First-principles data

monoclinic ZrO2, substitutional Tc on the Zr site, net charge -3, spin quantum number 1, approx. C1 local symmetry by PBEsol on HSE06 geometries (remark: this charge is never the stable one; the ground state is unsure) => summed spin population Σρ(O) 0.37 electrons, summed spin population Σρ(Tc) 1.67 electrons, summed spin population Σρ(Zr) -0.04 electrons